Calculated properties

According to r²SCAN, PdRuTi₄ (space group #123) has a shortest Ti–Ru bond length of 2.65 Å and a shortest Ti–Pd bond length of 2.73 Å.
According to r²SCAN, Pd₂Sr₂Zn₃ (space group #12) has a shortest Pd–Zn bond length of 2.58 Å and a shortest Sr–Pd bond length of 3.04 Å.
According to r²SCAN, AlFO₃Sr₂ (space group #129) has a shortest Al–O bond length of 1.81 Å, a shortest Sr–O bond length of 2.49 Å and a shortest Sr–F bond length of 2.54 Å.
At the r²SCAN level, BiP₂S₃Sc₆ (space group #12) shows a shortest Sc–S bond length of 2.56 Å, a shortest Sc–P bond length of 2.61 Å and a shortest Sc–Bi bond length of 2.85 Å.
According to r²SCAN, B₂Li₂Se₅ (space group #15) has a shortest B–Se bond length of 2.05 Å and a shortest Li–Se bond length of 2.57 Å.
According to r²SCAN, As₃Au₄Ba (space group #123) has a shortest As–As bond length of 2.55 Å, a shortest Au–As bond length of 2.68 Å and a shortest Ba–Au bond length of 3.48 Å.
At the r²SCAN level, CoGa₄IrSc₂ (space group #38) shows a shortest Co–Ga bond length of 2.44 Å, a shortest Ir–Ga bond length of 2.53 Å, a shortest Sc–Co bond length of 2.67 Å and a shortest Sc–Ir bond length of 2.72 Å.
At the r²SCAN+rVV10 level, AlCa₂InSe₅ (space group #36) shows a shortest Al–Se bond length of 2.33 Å, a shortest In–Se bond length of 2.64 Å and a shortest Ca–Se bond length of 2.95 Å.